According to r2SCAN, monoclinic AgCu8Au9 in No. 12 (pair in the close arrangement) has a shortest distance between the two Ag atoms of 2.685 Å.